DFT results

KScPt2 (R-3m) by HSE06 => theoretical band gap 0.00 eV
Ac2MgS4 (I-42d) by r²SCAN => net magnetic moment μ 0.00 Bohr magnetons per atom
rhombohedral Be4In5Ir3S16 (R-3m) by r²SCANh => theoretical Eg^dir 2.13 eV, theoretical band gap including spin-orbit coupling 1.91 eV, mass per unit volume 5.50 g cm⁻³, energy relative to competing phases 96 meV/atom
tetragonal PaSbTe (P4/nmm) by r²SCAN+rVV10 => G 41 GPa, modulus of elasticity in tension 104 GPa
monoclinic Cs2KSi2O3(OH)5 (Cm) by r²SCAN => mass per unit volume 3.05 g cm⁻³, cohesive energy 4.52 eV atom⁻¹
monoclinic Mn2(SO4)3 (P21/c) by r²SCAN+U => formation enthalpy -1.67 eV atom⁻¹ [lab value: Mn2(SO4)3 (phase not stated): formation enthalpy -666.9 kcal/mol, or -1.701 eV/atom (298 K)]
Te (Immm) by GGA-PBE => net magnetic moment μ 0.00 Bohr magnetons per atom
rhombohedral HgTa2S4 (R-3m) by r²SCAN+rVV10 => cell volume per atom 20.6 Å3/atom
CaBiO2I (Cmcm) by HSE06 => theoretical Eg^dir 4.18 eV
monoclinic Rb4Co3F12 (C2/m) by r²SCAN+U (remark: the magnetic order is undecided) => net magnetic moment μ 0.26 Bohr magnetons per atom
tetragonal LiV4O4F (I4/mmm) by r²SCAN => theoretical band gap 1.31 eV
tetragonal ScPt4Al (I4/mmm) by r²SCAN => cell volume per atom 15.3 Å3/atom
trigonal RbVWBr6 (P3m1) by r²SCAN+U+rVV10 => mass per unit volume 4.43 g cm⁻³, energy relative to competing phases 24 meV/atom
monoclinic Rb2MnV2O7 (C2/m) by r²SCAN+U => lower of the donor d fraction at the top of the valence band and the acceptor d fraction at the bottom of the conduction band 54 %
tetragonal Tl2OsCl6 (I4/mmm) by r²SCAN+rVV10 => cell volume per atom 25.3 Å3/atom
tetragonal W4MnFeB4 (P4/mbm) by r²SCAN => theoretical band gap 0.00 eV